Simulation summary

PBE+D3(BJ) run on Ga2PAs [P3m1, #156], neutral As self-interstitial (As_i), 36-atom cell, from the pure elements (remark: doubtful: it includes the strain energy of another functional's geometry) finished: E_f = 3.32 eV